Computed values

- cubic BAs (F-43m), H on As's site: r2SCAN (remark: this charge state isn't settled) local moment on the H atom (charge +1, in its PAW sphere) 0.01 μB
- attack of HCl(aq) that breaks the Si–N bond of SiF3-N(SiH3)2 (a cluster representing silicon nitride), 3 extra explicit H2O, [preassociated etchant] = 1 M, associative mechanism: B3LYP-D4/C-PCM (remark: this method missed its lab check; ωB97M-V's Si-N barriers are far below those from measured etch rates) Gibbs energy rise at 25 °C (between the two points that set ωB97M-V's barrier) 52.2 kJ/mol